Calculated properties

Compound, System, Theory, Remark, Shortest bond from adsorbate F to surface Y [Å], Shortest bond from adsorbate Cl to surface O [Å], Largest change in Cl-F bond length on adsorption [Å]
ClF3 on the fluorinated (111) surface of bixbyite Y2O3 carrying 3.1 bridging F atoms per nm², "non-dissociative adsorption, θ = 0.52 nm⁻²", r2SCAN+rVV10, "at best metastable, as a reacted form is lower in r2SCAN+rVV10", 2.37, 1.86, 0.192